| crystal | method | C-Cl distance in the transition state (breaking bond) [Å] | magnitude of the transition state's imaginary frequency (rigid slab) [cm-1] | net Bader charge on the adsorbate in the transition state [e] | zero-point correction to the forward barrier [eV] |
|---|---|---|---|---|---|
| CH3Cl(a) → CH3(a) + Cl(a) on the Co(0001) facet | rev-vdW-DF2 | 2.46 | 201 | -0.35 | -0.12 |
| the reaction CH3Cl* → CH3* + Cl* on Si-terminated PtSi(011) (axes b < a < c) | rev-vdW-DF2 | 2.40 | 275 | -0.41 | -0.09 |